Simulation summary

Ba2TiOF6 (C2/m, no. 12) by r2SCAN+U+rVV10 → G 23 GPa, tensile modulus 61 GPa
Ag2CdSiTe4 (I-4) by HSE06 → calculated direct band gap 1.48 eV